{"compound": "BiCu", "space_group": "#51", "system": "r2SCAN structure, axes b < a < c", "method": "LAK", "remark": "without dispersion, so weakly bound layers or chains may lie too far apart", "mean Fermi velocity [×10⁵ m/s]": 9.32}
{"compound": "Co2NiS4", "space_group": "#227", "system": "r2SCAN structure", "method": "LAK", "mean Fermi velocity [×10⁵ m/s]": 3.43}
{"compound": "Rh5Mg2GeB2", "space_group": "#127", "system": "r2SCAN structure", "method": "LAK", "mean Fermi velocity [×10⁵ m/s]": 5.03}
{"compound": "Cu2YLiP2", "space_group": "#164", "system": "r2SCAN structure", "method": "DFT (r2SCAN)", "mean Fermi velocity [×10⁵ m/s]": 6.29}
{"compound": "FeB-type HfSi", "space_group": "Pnma", "system": "r2SCAN structure, axes b < c < a", "method": "DFT (r2SCAN)", "mean Fermi velocity [×10⁵ m/s]": 5.70}
{"compound": "CuLaGe2", "space_group": "#63", "system": "r2SCAN structure, axes c < a < b", "method": "LAK", "mean Fermi velocity [×10⁵ m/s]": 6.84}
{"compound": "fcc Li", "system": "r2SCAN structure", "method": "hybrid DFT (HSE06)", "mean Fermi velocity [×10⁵ m/s]": 10.1}
{"compound": "OsMo2B2", "space_group": "#58", "system": "r2SCAN structure, axes c < a < b", "method": "LAK", "mean Fermi velocity [×10⁵ m/s]": 3.74}
{"compound": "SnHf", "space_group": "#198", "system": "r2SCAN structure", "method": "DFT (r2SCAN)", "remark": "the lattice has imaginary phonons at 295 K in one or more functionals", "mean Fermi velocity [×10⁵ m/s]": 3.49}
{"compound": "Ti2PbC", "space_group": "P63/mmc", "system": "r2SCAN structure", "method": "DFT (r2SCAN)", "mean Fermi velocity [×10⁵ m/s]": 5.18}
{"compound": "SrZn11", "space_group": "I41/amd", "system": "r2SCAN structure", "method": "LAK", "mean Fermi velocity [×10⁵ m/s]": 8.63}
{"compound": "Lu8Te", "space_group": "#189", "system": "r2SCAN structure", "method": "DFT (PBEsol)", "mean Fermi velocity [×10⁵ m/s]": 2.99}
{"compound": "L21 InPt2Sc", "system": "r2SCAN structure", "method": "r2SCAN + SOC", "remark": "the lattice has imaginary phonons at 295 K in one or more functionals", "mean Fermi velocity [×10⁵ m/s]": 7.76}
{"compound": "Al4Pt4Ba3", "space_group": "#63", "system": "r2SCAN structure, axes b < a < c", "method": "DFT (PBEsol)", "mean Fermi velocity [×10⁵ m/s]": 3.66}
{"compound": "BiPb3Pt", "space_group": "#136", "system": "r2SCAN structure", "method": "DFT (PBEsol)", "remark": "without dispersion, so weakly bound layers or chains may lie too far apart", "mean Fermi velocity [×10⁵ m/s]": 6.34}
{"compound": "InCu4Sc", "space_group": "#216", "system": "r2SCAN structure", "method": "DFT (r2SCAN)", "mean Fermi velocity [×10⁵ m/s]": 4.49}